First-principles data

- reconstructed bare monoclinic HfO2(001) with O then replaced by 2 F at 2.8 per nm², recoil ejection of HfF3 from the surface, kick along the outward normal to the group HfF3 as a whole with ligands that it shared with its neighbours, which has 4 Hf-O and 3 F-Hf bonds to the surface and whose Hf lies 1.60 Å below the highest atom, 1.06 nm² cell at 0 K: r2SCAN meta-GGA (remark: not checked against measurements) energy required to fully detach neutral HfF3 without re-optimisation of either fragment 16.31 eV